DFT results

GW (G0W0@PBE) predicts that rhombohedral potassium niobate (-0.5% uniaxial strain parallel to [11-20]) has a calculated minimum vertical band gap of 4.696 eV.
DFT-PBE gives Cu3Al3N2F6 (space group P-4m2, no. 115) a lattice parameter a of 3.950 Å, a c of 9.743 Å, a ρ of 4.519 g/cm³, an avg. NN distance rNN of 1.962 Å, a shortest Cu–neighbor distance in the first coordination shell of 2.122 Å and a maximum first-shell Cu–neighbour separation r_max of 2.179 Å.
DFT-r2SCAN predicts that ZrTa (space group P-3m1, no. 164) has a DOS near EF (about ±0.2 eV) of 1.551 states/eV per atom and a Fermi-surface average of vF of 2.789 10⁵ m/s.
r2SCAN+D3(BJ) predicts that Al4Se3S (space group P3m1) has an average electron effective mass of 0.49 m₀.